Calculations on the reaction [C2H3O2]* + Mo(CO)6 → [C2H3O2]Mo(CO)5* + CO at a full inhibitor layer of acetic acid (bound by AcOH → C2H3O2* + ½ H2; 5.6 per nm²), less one molecule per cell, on bare TiN(100) (1.78 nm² cell, gas at 10 Pa) with transition-state theory on rev-vdW-DF2//r2SCAN+rVV10 (remark: not checked against measurements; an upper limit; other bonds change too; with estimated vibrations) yield a log10 of the back-reaction rate constant in s⁻¹ at 250 °C of 9.6.
With transition-state theory on HSE06-D3(BJ)//r2SCAN+rVV10, we obtain for the reaction HfCl4 → HfCl3* + Cl* at a full inhibitor layer of butanoic acid (bound by nPrCOOH + OH* → C4H7O2* + H2O; 5.0 per nm²) on amorphous HfO2 with 6.7×10¹⁴ OH/cm² (1.19 nm² periodic slab, gas held at 10 Pa) (remark: not checked against measurements; from a constrained structure, not a true saddle; in the adsorbed product the ligand only bridges to the surface; one patch of a glass that a learned potential made; other bonds change too; the inhibitors move aside, over an unknown barrier; the top may be a constrained point on the way into the layer; the top of the way in, as none of the reaction's own was located; with estimated vibrations) a log10 of the back-reaction rate constant in s⁻¹ at 250 °C of -1.6.
Calculations on the reaction Ta(NtBu)(NMe2)3 → C10H26N4Ta* + H* (by C-H scission; Ta(NtBu)(NMe2)3 = (tert-butylimido)tris(dimethylamido)tantalum) at a full inhibitor layer of aniline (bound by aniline → C6H6N* + ½ H2; 5.4 per nm²), less one molecule per cell, on pristine Cu(111) (1.48 nm² periodic slab, gas held at 10 Pa) with transition-state theory on optB88-vdW//r2SCAN+rVV10 (remark: not checked against measurements; a product has no bond to the surface, and might desorb; with estimated vibrations) yield a log10 of the back-reaction rate constant in s⁻¹ at 250 °C of 3.1.
Calculations on the reaction CCTBA → Co2(CO)5(C6H10)* + CO* (CCTBA = dicobalt hexacarbonyl tert-butylacetylene) at a full inhibitor layer of aniline (bound by aniline → C6H6N* + ½ H2; 1.9 per nm²) on bare Ru(0001) (1.57 nm² cell, gas at 10 Pa) with transition-state theory on rev-vdW-DF2//r2SCAN+rVV10 (remark: not checked against measurements; from a constrained structure, not a true saddle; other bonds change too; the top may be a constrained point on the way into the layer; with estimated vibrations) yield a log10 of the back-reaction rate constant in s⁻¹ at 250 °C of -17.7.
Calculations on the reaction [C3H2N2]H* + MoCl5 → [C3H2N2]MoCl4* + HCl at a full inhibitor layer of imidazole (bound by imidazole → C3H3N2* + ½ H2; 6.1 per nm²) on pristine W(110) (1.48 nm² periodic slab, gas held at 10 Pa) with transition-state theory on optB88-vdW//r2SCAN+rVV10 (remark: not checked against measurements; each molecule is taken to wait as the bound ion; from a constrained structure, not a true saddle; with estimated vibrations) yield a log10 of the back-reaction rate constant in s⁻¹ at 400 °C of 5.4 and a decadic logarithm of the reaction probability per incident molecule at 400 °C of -1.4.
With transition-state theory on HSE06-D3(BJ)//r2SCAN+rVV10, we obtain for the reaction [C6H5O3P]H* + MoO2Cl2 → [C6H5O3P]MoO2Cl* + HCl at a full inhibitor layer of phenylphosphonic acid (bound by PhPO3H2 + OH* → PC6H6O3* + H2O; 3.4 per nm²), less one molecule per cell, on amorphous SiO2 with 4.1×10¹⁴ OH/cm² (1.45 nm² periodic slab, gas held at 10 Pa) (remark: not checked against measurements; a chelated product may be lower; one patch of a glass that a learned potential made; the slab has a lower form; with estimated vibrations) a log10 of the back-reaction rate constant in s⁻¹ at 400 °C of 11.4.
Calculations on the reaction C8H18O3P* + H2 → OctPO3H2 + H* at a full inhibitor layer of octylphosphonic acid (bound by OctPO3H2 + NH2* → PC8H18O3* + NH3; 4.3 per nm²) on a-Si3N4 surface bearing 4.3 NH2 groups and 4.3 NH groups per nm² (1.16 nm² periodic slab, gas held at 10 Pa) with transition-state theory on ωB97M-V//r2SCAN+rVV10 (remark: r2SCAN+rVV10 missed its lab check on layers' densities and losses; its edge-sharing tetrahedra may be unusually reactive; one patch of a glass that a learned potential made; the slab has a lower form) yield a log10 of the back-reaction rate constant in s⁻¹ at 250 °C of -3.4, a −kB d ln k_des/d(1/T) of the gaseous product at 250 °C of 2.35 eV, a 250 °C desorption rate constant of the gaseous product, as log10(k/s⁻¹) of -1.9 and a decadic logarithm of the reaction probability per incident molecule at 250 °C of -29.0.